Calculated properties

Calculations on EuScSb (I4/mmm) with r²SCAN+rVV10 yield a formation energy of -1.04 eV per atom.
With r²SCAN+rVV10, we obtain for HfTeO4 (Pca2_1, No. 29) a formation energy of -2.45 eV per atom.